Computed values

Calculations on a sheet of Bi2Te3 (R-3m) (1 layer) with DFT (LDA) yield a cleavage energy of 0.4 J/m².

With r2SCAN+D3(BJ), we obtain for a sheet of NbMoReS6 (Cm) (3 layers) a cleavage energy of 0.5 J/m².

With r2SCAN+rVV10, we obtain for a 2D slab of BiSbTe$_{3}$ (R3m, no. 160) (thickness 1 layer) (remark: doubtful: it includes the strain energy of another functional's geometry) a cleavage energy of 0.3 J/m².

Calculations on a 2D slab of BiSb$_{3}$Se$_{3}$Te$_{3}$ (Cm, no. 8) (2-layer-thick film) with PBE+D3(BJ) yield a cleavage energy of 0.4 J/m².

Calculations on a sheet of 2H-SnS2 (P-3m1) (1 layer) with DFT (LDA) yield a cleavage energy of 0.2 J/m².

Calculations on a 2D slab of WVS4 (tungsten vanadium sulfide) (Pmmn, No. 59) (2-layer slab) with DFT (LDA) (remark: doubtful: it includes the strain energy of another functional's geometry) yield a cleavage energy of 0.3 J/m².

Calculations on a 2D slab of TaVO$_{5}$ (P2$_{1}$/m, no. 11) (2-layer-thick film) with PBE+D3(BJ) yield a cleavage energy of 0.4 J/m².

Calculations on a 2D slab of C (R$\bar{3}$m, no. 166) (thickness 1 layer) with DFT (LDA) yield a cleavage energy of 0.2 J/m².

With PBE+D3(BJ), we obtain for a 2D slab of ordered AlSe$_{0.5}$S$_{0.5}$ (P6$_{3}$mc, no. 186) (2-layer-thick film) a cleavage energy of 0.3 J/m².

Calculations on a 2D slab of 1T-SnSSe (2-layer-thick film) with DFT (LDA) yield a cleavage energy of 0.2 J/m².

With DFT (LDA), we obtain for a 2D slab of TiOBr (Pmmn, no. 59) (thickness 1 layer) a cleavage energy of 0.3 J/m².

With PBE+D3(BJ), we obtain for a 2D slab of ZrSSe (C2/m, no. 12) (thickness 1 layer) a cleavage energy of 0.4 J/m².